crystal; case; theory; remark; ⁶⁷Zn quadrupolar coupling constant C_Q [MHz]; asymmetry parameter of the nuclear quadrupole interaction
a-InGaZnO4; "Zn atom (bonded to 3 O; to 4 O without the defect; 1.76 Å from the defect) at an O vacancy (charge 0; the missing O was bonded to 1 In and 3 Zn; nearest metals Zn at 1.6 Å, Zn at 1.8 Å, In at 1.9 Å, Zn at 2.5 Å and Ga at 3.3 Å)"; r2SCAN meta-GGA; "such values missed their lab check; a learned potential made the glass"; 22.2; 0.41